Calculated properties

Ga2Se5 in I4/m, no. 87, 300 K
functional: r2SCAN+rVV10
median free path (heat carriers): 53 nm
median speed (heat carriers): 2.0 km/s
median lifetime (heat carriers): 23 ps